Calculated properties

With rev-vdW-DF2, we obtain for 6-atom Re nanocluster on ML h-BN (lowest-energy isomer identified, without surface reaction) (remark: the same calculation in r2SCAN+rVV10 missed its lab check; the program warned about an electronic state; a cluster changed between flat and heaped in this method; the flat form isn't level) a dissociation energy for loss of one atom as an isolated adatom of 7.17 eV.